First-principles data

According to r2SCAN+rVV10, a Cl atom (bonded to Ga of the surface) of the adsorbed product of the step HfCl4 → HfCl3* + Cl* on clean GaAs(110) surface (adsorbed at an areal density of 0.74/nm²) (remark: the product may have lower forms) has a bond length Cl-Ga (to the surface) of 2.19 Å and a height above the adsorbate-free surface's top heavy atom of 1.6 Å.